First-principles data

1. a-InGaZnO (In:Ga:Zn = 1:3:2), O atom (bonded to 1 In, 1 Ga and 1 Zn; 2.84 Å from the defect) at an O vacancy holding two H (charge 0; as two H on metals; the missing O was bonded to 2 Ga and 1 Zn; nearest metals Ga at 1.9 Å, Ga at 2.0 Å, Zn at 2.2 Å, Ga at 3.1 Å and Ga at 3.2 Å): DFT-r2SCAN (remark: such values missed their lab check; a learned potential made the glass) NQCC C_Q for ¹⁷O 5.58 MHz, electric field gradient asymmetry parameter 0.23
2. the reaction cyclo[C(CH2CH3)(SiH2)CHCHCHCH]* → (EtCp)* + SiH2* on Ni/Si-terminated NiSi(010) (axes b < a < c): harmonic transition-state theory on r²SCAN+rVV10//rev-vdW-DF2 (remark: the same calculation in rev-vdW-DF2 missed its lab check on barriers) log10 of the rate constant of the forward reaction in s⁻¹ at 200 °C 5.2, log10 of the rate constant of the forward reaction in s⁻¹ at 300 °C 6.6, log10 of the rate constant of the forward reaction in s⁻¹ at 400 °C 7.6, common logarithm of the rate constant of the back reaction in s⁻¹ per site, at 300 °C and unit coverages 0.6
3. InSe/Ga2Te3 heterobilayer with polar α-In2Se3-type Ga2Te3, 1×1-on-1×1 interface, polar layer strained to the common lattice, its dipole oriented away from the InSe adjoining its hexacoordinate side: r²SCAN+rVV10 (remark: not checked against measurements) vacuum-aligned VBM (top-side vacuum, at fractional distance 0.26 from Γ to M) -5.180 eV, fraction of the VBM probability density in layer 1 from the bottom 100 %, fraction of the VBM probability density in layer 2 from the bottom 0.00 %, M-point conduction-band minimum (CBM) measured from the upper-surface vacuum level -4.918 eV, projected weight of the lowest-energy conduction band state on layer 1 from the bottom 96 %, projected weight of the lowest-energy conduction band state on layer 2 from the bottom 4 %
4. hydroxylated monoclinic ZrO2 (-111) facet with 4.5 μ-OH groups per nm², surface O atom (bonded to Zr, and to Zr of the adsorbate; accepting an H bond from O; 0.4 Å above the adsorbate-free surface's top heavy atom) beside the adsorbed product of the step O-H* + Zr(NMe2)4 → O-Zr(NMe2)3* + HNMe2, adsorbed at a surface density of 0.75 × 10¹⁴ per cm²: HSE06 ΔSCF on r²SCAN+rVV10 geometries (remark: its lab check passed, but had no case like this; the product may have lower forms) O 1s XPS binding energy referred to the vacuum level of the surface before adsorption and calibrated to a single measured peak 534.38 eV, binding energy offset of the oxygen 1s photoemission peak from the substrate's own peak -0.25 eV
5. zinc blende AlN with Mg on 25% of the cation sites and Mo on 8.33% of the cation sites, stress-free, one quasi-random Al32Mg12Mo4N48 cell: DFT-PBEsol (remark: not checked against measurements) unit-cell edge length a 4.488 angstrom
6. gas-phase dissociative ionization e⁻ + In(NMe2)3 → In(NMe2)2 + NMe2⁺ + 2 e⁻: r²SCAN-D4//ωB97X-D3(BJ) (remark: not checked against measurements; a ground state's spin is unsure; the ion is taken intact, though it has a lower isomer) thermodynamic energy threshold E_thr at 0 K 10.50 eV
7. gaseous GeF4, name: germanium tetrafluoride: ωB97M-V//ωB97X-D3(BJ) (remark: not checked against measurements; unsure, as CCSD(T) disagrees) adiabatic ionization potential 14.69 eV
8. N in place of O at the 180° domain wall on (100) in polar orthorhombic (Pca21) HfO2, with the tetragonal pattern reversed and the polar layers in register, charge -1, defect at (0.25, 0.75, 0.25) of the non-polar parent's cell, 3-fold O site, one defect per 51 Å² of wall, wall moving with oxygen crossing the cation plane: HSE06 on r²SCAN+rVV10 geometries (remark: not checked against measurements) total barrier to moving the same area of domain wall with no defect present 0.097 eV
9. [Au(SO3)2]³⁻ in aqueous solution, linear, singlet, ligand bound by 2 S; ligand, in any protonation state: sulfite: B3LYP-D4/C-PCM with no outer waters Au–S(ligand) distance 2.343 angstrom
10. aqueous [NiF3(H2O)3] complex, six-coordinate octahedral, total spin 1/2: B3LYP-D4/C-PCM with 12 explicit outer waters mean Ni–F bond distance 1.824 angstrom, average Ni–OH₂ bond length 2.061 angstrom, number of hydrogen bonds accepted from the solute by outer-shell water molecules 5, nHB accepted from outer-shell waters 3
11. Pt (111), bare, reaction MoCl5 → MoCl4* + Cl* at a full inhibitor layer of (dimethylamino)trimethylsilane (bound by SiMe3(NMe2) → SiC5H14N* + ½ H2; 1.8 per nm²), less one molecule per cell,, 1.67 nm² supercell: optB88-vdW//r²SCAN+rVV10 (remark: not checked against measurements) reaction energy with the products still adsorbed, referenced to the separated reactants -3.06 eV
12. Cr(CO)6 on unpassivated CoSi2(111), Si-Co-Si trilayer-terminated, molecular adsorption, coverage 0.91 nm⁻²: r²SCAN+rVV10 shortest nonbonded O···Si distance between adsorbate O and surface Si 3.59 angstrom
13. P6_3mc GaN with a substitutional O_N concentration of 9.2×10²⁰ cm⁻³ (2.08% of N sites), neutral dopants in a periodic supercell, undoped r2SCAN lattice parameters, without SOC: TASK on r²SCAN geometries (remark: not checked against measurements) number of delocalised electrons contributed per dopant 1
14. coincidence interface of Cu(111) with O-terminated α-Al2O3(0001), commensurate 13:4 interface supercell, rotated 13.9°, Al2O3 strained -4.2%/-4.2%: r²SCAN+rVV10 (remark: the same calculation in r2SCAN missed its lab check; an idealized interface; the partner is strained, as a thick film wouldn't be; the bare oxygen-rich face may have a lower form) work of adhesion 5.41 J/m², W_sep, each face keeping its interfacial atoms 5.98 J/m²
15. α-quartz SiO2 (#154), complex of Ge on the Si site and F in an interstitial position (Ge_Si–F_i), charge 0, spin 1/2, about C1 symmetry, nucleus: Si with 4 O at 1.61 to 1.62 Å, 4.29 Å from the atom with the most spin: r²SCAN on HSE06 geometries (remark: HSE06, which gave the structure, may spread the hole too far; the isotropic part lacks core polarization) A_iso(²⁹Si) 1.03 MHz, anisotropic part b of the silicon-29 hyperfine interaction (where A∥ = a + 2b) -0.12 MHz
16. metathesis reaction SiF4 + Si2H6 → SiHF3 + SiH3SiH2F in the gas phase: PBE0-D3(BJ)//ωB97X-D3(BJ) (remark: not checked against measurements) enthalpy of activation at 298 K (singlet pathway, from separated reactants) 162.7 kJ/mol